First-principles data

Compound	Symmetry	Functional	Atomic volume [Å^3/atom]
spinel CdSc₂Se₄	-	HSE06	26
GaSiSb	P-3m1	r2SCAN+rVV10	25